formula, symmetry, system, theory, result
YNiC2, No. 38, -, r2SCAN, shear modulus 104 GPa; tensile modulus 259 GPa
ThGa2(112), No. 141, -, PBEsol, specific surface energy 1.31 J m⁻²
Rb3Ca2F7, No. 139, -, r2SCAN, average volume per atom 18.8 Å³/atom
PdBr2F, Immm, -, HSE06+D3, heat of formation -0.56 eV per atom
Hg2BiI, No. 115, NM calculation, r2SCAN+rVV10, calculated band gap 0.00 eV
Y4AlSe2, No. 63, -, r2SCAN, elongation of the equilibrium crystal shape 1.07; equilibrium crystal shape (ECS) flatness 1.026; proportion of the equilibrium particle surface occupied by the dominant facet type 47 %; surface energy weighted by Wulff facet area fractions 0.88 J m⁻²; 5 nm particle formation energy -1.094 eV per atom; sphericity of the equilibrium crystal shape 0.92
ordered InAs0.75P0.25, No. 215, sodium at an interstitial site (Na_i), r2SCAN+rVV10, relaxation volume of one Na interstitial 21.2 Å^3; Δμ_tot of the cell upon incorporation of a single Na atom 0.00 Bohr magnetons
V2MoO8, No. 35, -, r2SCAN+rVV10, mass per unit volume 3.82 g/cm^3; energy above the lowest-energy combination of other phases 48 meV/atom; cohesive energy 5.82 eV per atom
Hf5Sn2(10-17), No. 166, -, r2SCAN, specific surface energy 1.45 J m⁻²
MnNi4Ga3, No. 166, -, r2SCAN, net magnetic moment μ 0.57 μ_B/atom
BaMgTe2, Pnma, -, r2SCAN, average volume per atom 35.5 Å³/atom
PaAl4, Imma, -, r2SCAN, heat of formation -0.23 eV per atom
CaVSi4O11, No. 33, -, r2SCAN+U, shear modulus 24 GPa; tensile modulus 60 GPa
pyrite-type IrO2(111), -, -, "BEEF-vdW, on RPBE's structures", S adsorption energy (BEEF-vdW) -0.18 eV; ΔE_H* − ΔE_S* from BEEF-vdW -0.70 eV
Sc5Zr4N10(010), No. 12, -, r2SCAN, specific surface energy 1.31 J m⁻²
Cu2CdGeTe3Se, No. 8, gold replacing copper (Au_Cu), "the study of a defect (r2SCAN+rVV10, against HSE06's band edges)", E_f(defect) at EF = (EV + EC)/2 for the most favorable chemical potentials 0.41 eV
Sc5Te4, No. 87, NM calculation, r2SCAN+rVV10, mass per unit volume 5.05 g/cm^3; cohesive energy 4.60 eV per atom; density of states at the Fermi level 1.133 per eV per atom
YMnB(111), No. 63, -, r2SCAN, work function φ 2.72 eV
Cd2Sn2Sb3P, No. 5, -, r2SCAN+rVV10, energy cost of the most favourable interchange of two atoms of different species 0.63 eV
Li4MgSi, No. 191, -, r2SCAN, heat of formation -0.20 eV per atom
Fe13Ga3, No. 221, -, r2SCAN, net magnetic moment μ 2.08 μ_B/atom
Al2BiAs, No. 122, -, r2SCAN+rVV10, mass per unit volume 5.23 g/cm^3; cohesive energy 3.53 eV per atom
antiperovskite La3SnC, -, -, r2SCAN, bulk modulus 66 GPa
MoTc2P12, C2/c, -, HSE06, calculated minimum direct band gap 0.83 eV; calculated Eg^SOC 0.48 eV